Simulation summary

Q: What does r²SCAN give for the (01-12) surface of RaPb2TeSe2 (P-3m1)?
A: The ionization potential (IP) is 4.49 eV.

Task: estimate the a search for hops corrected in HSE06 (with a learned potential, which alone relaxed some or all structures) result for tin oxide (Sn5O6) (No. 2) (ion: O, by: vacancy, directions: 1).
Answer: Em(V_O) along the lowest-barrier path (HSE06) 0.18 eV